Simulation summary

compound	symmetry	system	method	remark	result
zinc-blende BeS	-	beryllium-site manganese, on 1 of 27 sublattice sites	DFT (LDA)	-	net spin moment of the cell 5 μB; largest spin moment on one atom 3.939 μB
hexagonal SnSi2Ge3	P63mc	neutral germanium vacancy (next to 4 Si), 36 atoms per supercell	DFT (LDA)	doubtful	net spin moment of the cell 0.209 μB; largest spin moment on one atom 0.080 μB
monoclinic HgAg4Ge2S7	Cc	silver-site platinum (site 4 of 4), on 1 of 8 sublattice sites	DFT-r2SCAN	-	net spin moment of the cell 1 μB; largest spin moment on one atom 0.443 μB
cubic Al2Nb3C	P4132	niobium-site chromium, Cr doping level: 8.33%	DFT-r2SCAN	doubtful: the moment doesn't fit the electron count, so bands are partly filled on this k-mesh	net spin moment of the cell 1.849 μB; largest spin moment on one atom 2.257 μB
trigonal VPbAsO6	P312	neutral lithium interstitial, 27 atoms per supercell	DFT-PBEsol	doubtful: the moment doesn't fit the electron count, so bands are partly filled on this k-mesh	net spin moment of the cell 0.778 μB; largest spin moment on one atom 0.207 μB
rhombohedral GeTe	-	germanium-site iron, Fe doping level: 3.7%	DFT-PBEsol	-	net spin moment of the cell 4 μB; largest spin moment on one atom 3.085 μB
ilmenite TiNiO3	-	nickel-site scandium, Sc doping level: 25%	DFT-PBEsol	not the ground state	net spin moment of the cell 5 μB; largest spin moment on one atom 1.392 μB
rhombohedral FeInB2O6	R-3	indium-site lead, on 1 of 4 sublattice sites	DFT-PBEsol	not the ground state	net spin moment of the cell 19 μB; largest spin moment on one atom 3.952 μB
chalcopyrite ZnGeAs2	-	zinc-site iron, on 1 of 8 sublattice sites	DFT-r2SCAN	-	net spin moment of the cell 4 μB; largest spin moment on one atom 3.248 μB
gamma-PbGe4O9	-	neutral germanium vacancy (site 1 of 3), 28 atoms per supercell	TASK	-	net spin moment of the cell 2 μB; largest spin moment on one atom 0.362 μB
β-TaBiO4	-	bismuth-site cadmium (site 1 of 2), on 1 of 4 sublattice sites	TASK	-	net spin moment of the cell 0.998 μB; largest spin moment on one atom 0.202 μB
Sr2ZnTe2F2	P-4m2	Co substituting for Zn, 1 in 4	AK13	-	net spin moment of the cell 3.003 μB; largest spin moment on one atom 2.421 μB
rhombohedral Ba3NaSbO6	R-3c	neutral antimony vacancy, 44 atoms per supercell	mTASK	-	net spin moment of the cell 5 μB; largest spin moment on one atom 0.697 μB
cuprite Cu2O	-	copper-site antimony, on 1 of 16 sublattice sites	HLE17	doubtful	net spin moment of the cell 1.999 μB
tetragonal TiZrBa2N4	P4mm	nitrogen-site carbon (next to 1 Zr), on 1 of 16 sublattice sites	r²SCAN+rVV10	doubtful	net spin moment of the cell 1 μB
triclinic SnBa2Te3	P-1	tellurium-site iodine (5-fold site), on 1 of 18 sublattice sites	N12	doubtful	net spin moment of the cell 0.005 μB; largest spin moment on one atom 0.000 μB
orthorhombic perovskite InYO3	-	indium-site titanium, on 1 of 8 sublattice sites	DFT-PBEsol	-	net spin moment of the cell 0.926 μB; largest spin moment on one atom 0.564 μB
cubic Mn4CrW	F-43m	neutral manganese-on-tungsten antisite defect, 24 atoms per supercell	TM	doubtful	net spin moment of the cell 0.532 μB
two-layer pseudowollastonite (CaSiO3)	-	silicon-site boron (site 1 of 2), on 1 of 6 sublattice sites	DFT-PBEsol	-	net spin moment of the cell 1 μB; largest spin moment on one atom 0.324 μB
triclinic Nb2Ag5ZnS8	P1	pair in the close arrangement	DFT (LDA)	doubtful: a missing or small moment may come from starting with too little spin, or none	net spin moment of the cell 0.000 μB; largest spin moment on one atom 0.000 μB
orthorhombic NbHf2TiO8	Cmmm	neutral oxygen vacancy (next to 2 Hf and 1 Nb), 24 atoms per supercell	DFT-r2SCAN	-	net spin moment of the cell 2 μB
Bi3Te2S	P-3m1	Cd substituting for Bi (next to 3 Bi), 1 in 18	r²SCAN+D3(BJ)	doubtful: the moment doesn't fit the electron count, so bands are partly filled on this k-mesh	net spin moment of the cell 0.556 μB; largest spin moment on one atom 0.073 μB
tetragonal CdAs2	I4122	cadmium-site rhenium, on 1 of 8 sublattice sites	DFT-r2SCAN	-	net spin moment of the cell 0.994 μB; largest spin moment on one atom 0.541 μB
cubic Fe4PrAs12	Im-3	neutral arsenic vacancy, 34 atoms per supercell	vdW-DF2	doubtful	net spin moment of the cell 4.359 μB; largest spin moment on one atom 2.033 μB
tetragonal SnMnNa2Se4	P-4	neutral sodium vacancy (site 1 of 2), 32 atoms per supercell	r²SCAN+rVV10	-	net spin moment of the cell 1 μB; largest spin moment on one atom 4.443 μB
K2SnSeTe	P-1	P substituting for Se, 1 in 6	DD-PBE0	doubtful	net spin moment of the cell 0.000 μB; largest spin moment on one atom 0.000 μB
orthorhombic Zn3MgSi2O8	Imm2	magnesium-site lithium, on 1 of 4 sublattice sites	DFT (LDA)	doubtful: the moment doesn't fit the electron count, so bands are partly filled on this k-mesh	net spin moment of the cell 0.869 μB; largest spin moment on one atom 0.071 μB
monoclinic ZnLiKO2	C2/m	zinc-site iron, on 1 of 6 sublattice sites	DFT-PBEsol	-	net spin moment of the cell 4.074 μB; largest spin moment on one atom 3.129 μB
orthorhombic SiO2	Pnnm	silicon-site aluminum, on 1 of 16 sublattice sites	DFT-r2SCAN	-	net spin moment of the cell 1 μB; largest spin moment on one atom 0.299 μB
trigonal Cd6STe5	P3m1	neutral cadmium vacancy (site 1 of 6), 36 atoms per supercell	r²SCAN+D3(BJ)-ATM	doubtful: the moment doesn't fit the electron count, so bands are partly filled on this k-mesh	net spin moment of the cell 0.651 μB; largest spin moment on one atom 0.086 μB
monoclinic HgCd2Mg3S6	Cm	cadmium-site copper (site 2 of 2), on 1 of 6 sublattice sites	DD-RSH-CAM	-	net spin moment of the cell 1 μB; largest spin moment on one atom 0.875 μB
trigonal Al3GaB2As6	P3m1	arsenic-site germanium (site 3 of 6), on 1 of 24 sublattice sites	DFT-PBEsol	doubtful	net spin moment of the cell 0.464 μB; largest spin moment on one atom 0.079 μB